At the PBEsol (partly with r2SCAN force constants) + T-matrix and Boltzmann transport level, boron-site cobalt (Co_{B}) in cubic BN (charge state 0, 2 unpaired spins) (remark: the same calculation in r2SCAN missed its lab check; leaves out scattering by the defect's spin or reorientation; rough, as its electronic state depends on the k-points; the force constants are rough; sensitive to a small gap between the defect's levels) shows a lattice thermal conductivity at 300 K (1e17 defects/cm³) of 864 W/(m K), a lattice thermal conductivity at 300 K (1e18 defects/cm³) of 829 W/(m K), a lattice thermal conductivity at 300 K (1e19 defects/cm³) of 660 W/(m K) and a lattice thermal conductivity at 300 K (1e20 defects/cm³) of 315 W/(m K).
At the r2SCAN + T-matrix and Boltzmann transport level, aluminum-site arsenic (As_{Al}) in wurtzite AlN (charge state -1, 1 unpaired electron, free-carrier scattering neglected, defect concentration 1×10²⁰ cm⁻³, directionally averaged) (remark: this method missed its lab check on dopants that give free carriers; leaves out scattering by the defect's spin or reorientation) shows a lattice thermal conductivity at 300 K (with only the defect's mass change) of 184 W/(m K).
According to r2SCAN + T-matrix and Boltzmann transport, zinc-site barium (Ba_{Zn}) in wurtzite ZnO (neutral charge state, isotropic average) (remark: this method missed its lab check; may not be converged in the phonon mesh) has a lattice thermal conductivity at 300 K (1e17 defects/cm³) of 47.9 W/(m K), a lattice thermal conductivity at 300 K (1e18 defects/cm³) of 46.7 W/(m K), a lattice thermal conductivity at 300 K (1e19 defects/cm³) of 40.4 W/(m K), a lattice thermal conductivity at 300 K (1e20 defects/cm³) of 25.5 W/(m K) and a lattice thermal conductivity at 300 K (1e21 defects/cm³) of 9.47 W/(m K).
According to PBEsol (partly with r2SCAN force constants) + T-matrix and Boltzmann transport, indium-site lanthanum (La_{In}) in bixbyite In2O3 (space group Ia-3) (In site with C2 symmetry, charge state +2, free-carrier scattering neglected, defect concentration 1 × 10²⁰ cm⁻³) (remark: the same calculation in r2SCAN missed its lab check on dopants that give free carriers; rough, as an atom is too loosely held to be harmonic) has a lattice thermal conductivity at 300 K (with only the defect's mass change) of 12.7 W/(m K).
According to HSE06 (partly with r2SCAN force constants) + T-matrix and Boltzmann transport, zinc-site silver (Ag_{Zn}) in Ga1 In1 O4 Zn1 (space group R3m) (ordered cell, q = +1, no phonon-electron scattering, n_def = 1e20 cm⁻³, isotropic average) (remark: the same calculation in r2SCAN missed its lab check on dopants that give free carriers; the defect's scattering is probably a little low; the real, disordered material conducts heat much less well) has a lattice thermal conductivity at 300 K (with only the defect's force-constant change) of 19.2 W/(m K).
According to HSE06 (partly with r2SCAN force constants) + T-matrix and Boltzmann transport, silicon-site manganese (Mn_{Si}) in 3C-SiC (1×10^20 uncharged defects per cm³, each with 3 unpaired electrons) (remark: the same calculation in r2SCAN missed its lab check; leaves out scattering by the defect's spin or reorientation; rough, as its electronic state depends on the k-points; rough, as a distortion around the defect is nearly unstable) has a lattice thermal conductivity at 300 K (with only the defect's mass change) of 342 W/(m K) and a lattice thermal conductivity at 300 K (with only the defect's force-constant change) of 101 W/(m K).
At the HSE06 (partly with r2SCAN force constants) + T-matrix and Boltzmann transport level, interstitial Li in rutile SnO2 (space group P42/mnm) (charge +1, no free-carrier scattering, 1e20 defects/cm³, averaged over directions) (remark: the same calculation in r2SCAN missed its lab check on dopants that give free carriers; the defect's scattering is probably a little low) shows a lattice thermal conductivity at 300 K (free paths limited by boundaries to 20 nm) of 11.1 W/(m K), a lattice thermal conductivity at 300 K (free paths limited by boundaries to 100 nm) of 20.4 W/(m K) and a lattice thermal conductivity at 300 K (free paths limited by boundaries to 1000 nm) of 31.9 W/(m K).